| crystal | symmetry | system | method | remark | result |
|---|---|---|---|---|---|
| CMn₂ScSi₂Y | Cm, No. 8 | - | PET-OMat-S (machine-learned potential) | - | ΔHf -0.65 eV atom⁻¹ |
| NbCl2BrI | Immm | F substituting for Cl, 1 in 12 | r²SCAN+D3(BJ) | - | lattice parameter a 7.352 angstrom; unit-cell edge length b 8.105 angstrom; c 9.639 angstrom; mean shortest interatomic distance from the doping site 1.871 angstrom; relative variation of the volume per atom -0.455 % |
| CoOsV₂ | P4/mmm, No. 123 | - | DFT-r2SCAN | - | mean atomic volume 12.9 Å^3/atom |
| C₄Hf₅N | I4/m, No. 87 | (110)-oriented surface, slab thickness = 10.3 Å | HSE03 | doubtful | E_vac − EF 3.36 eV |
| Cl₆In₂Zr | C2/m, No. 12 | - | SOGGA | - | CBM effective mass 0.87 m0 |
| AsRhS | P2₁3, No. 198 | (001)-oriented surface, slab thickness = 14.4 Å | DFT-PBEsol | - | E_vac − E_CBM 4.77 eV |
| BiGdO₂S | Cm, No. 8 | - | rMS-RPBEl | - | total magnetic moment per atom 1.40 μ_B/atom |
| scandium orthotantalate | P2₁, No. 4 | (001)-oriented surface, slab thickness = 10.3 Å | DFT-PBEsol | - | E_surf 1.77 J/m² |